Simulation summary

| formula | symmetry | method | result |
|---|---|---|---|
| PtCOCl2 | P4_2/m | r2SCAN+rVV10 | distance to the next valence band 0.08 eV |
| Rb2TcH9 | P-62m | DFT (r2SCAN) | shear modulus 7.2 GPa; Young's modulus 18.9 GPa; Poisson ratio 0.31; density 2.81 g/cm³; hydrostatic bulk modulus 16.9 GPa; universal anisotropy index 0.05 |
| Bi4TeS5 | C2/m | r2SCAN+rVV10 | mean electron mass 0.18 electron masses |
| RbKHgSe | F-43m | r2SCAN+rVV10 shifted to the HSE06 gap | refractive index at long wavelengths 2.39; electronic permittivity 5.72; refractive index at 589 nm 2.75; onset of direct absorption at 1 per μm 2.75 eV; theoretical onset above band gap 0.10 eV; onset of direct absorption at 10 per μm 2.91 eV |
| Sc2MgRh4In | P4/mmm | DFT (r2SCAN) | energy of formation -0.89 eV per atom |
| LiTlSe2 | I-42d | r2SCAN with spin–orbit coupling | r2SCAN gap with the coupling 1.11 eV |
| CsK2Fe3(P2O7)2Cl | P-1 | r2SCAN+U | elastic constant (C45) -1.0 GPa; elastic constant (C46) 2.2 GPa; elastic constant (C56) 3.9 GPa |
| Na2Sr3Br8 | C2/m | r2SCAN with spin–orbit coupling | valence spin splitting 0.00 meV; valence spin splitting coefficient α 0.00 eV Å; conduction spin splitting 0.00 meV; conduction spin splitting coefficient α 0.00 eV Å |
| BaCaCdCl6 | P-31c | r2SCAN+rVV10 | field gradient Vzz (Ba) -0.45 ×10²¹ V/m²; field gradient's asymmetry (Ba) 0.00; quadrupole coupling size (Ba) 2.59 MHz; highest NQR line (Ba) 1.29 MHz; field gradient Vzz (Ca) 0.33 ×10²¹ V/m²; field gradient's asymmetry (Ca) 0.00 |
| Ag6Zn6In | P6/mmm | DFT (r2SCAN) | volume 16.5 Å³ per atom |
| Rb3Cu2Br2Cl5 | I4/mmm | r2SCAN+U+rVV10 | energy of formation -1.42 eV per atom |
| Ca2HgSn | Fm-3m | r2SCAN shifted to the HSE06 gap | refractive index at long wavelengths 8.76; electronic permittivity 76.7; refractive index at 589 nm 1.88; onset of direct absorption at 1 per μm 0.25 eV; theoretical onset above band gap 0.00 eV; onset of direct absorption at 10 per μm 0.46 eV |
| Li4GaTaO6 | C2 | r2SCAN shifted to the HSE06 gap | refractive index at 589 nm (perpendicular to the ab plane) 1.88; refractive index at 589 nm (along b) 1.95; refractive index at 589 nm (along a) 1.96 |
| Mg5Zn24 | I-43m | DFT (r2SCAN) | states at the Fermi level per eV per atom of its element (Zn 3d) 0.007 |
| CsKSnO3 | C2/c | hybrid DFT (HSE06) | theoretical band gap 3.81 eV |
| In3AlAs4 | P-43m | r2SCAN+rVV10 | gap slope with pressure 97.9 meV/GPa; theoretical gap slope with log volume -6.30 eV; theoretical least direct gap slope with log volume -6.30 eV; hydrostatic bulk modulus 64.4 GPa |
| KLiMoCl6 | Cc | hybrid DFT (HSE06) | theoretical band gap 1.57 eV |
| Mg6GaGe2 | Immm | DFT (r2SCAN) | unscreened plasma energy of free electrons 3.30 eV; least unscreened plasma energy over polarisations 3.10 eV; lowest plasmon 1.33 eV; width of clear window above plasmon 0.00 eV; sunlight absorbed by an opaque piece 56 %; daylight through a 10 nm film 33 % |
| PbErInCl6 | P-31c | r2SCAN+rVV10 | volume 31.7 Å³ per atom |
| BaNi3As2 | C2/m | DFT (r2SCAN) | interband ε2 (0.5 eV) 64; interband ε2 (0.75 eV) 42; interband ε2 (1 eV) 23; interband ε2 (1.25 eV) 16; interband ε2 (1.5 eV) 14; interband ε2 (2 eV) 12 |
| YAl2N3 | Cmc2_1 | DFT (r2SCAN) | mean electron mass 0.63 electron masses |
| CoRuRh2Ir4 | P2/m | DFT (r2SCAN) | volume 13.7 Å³ per atom |
| Zr5Hg3 | P4/mmm | DFT (r2SCAN) | mean interband ε2 from 800 to 2500 nm 34 |
| La8Bi4SbTe3 | R-3m | r2SCAN+rVV10 | absorption of a small sphere in water (400 to 700 nm) 11 μm²/μm³; absorption of a small sphere in water (700 to 1350 nm) 6.6 μm²/μm³ |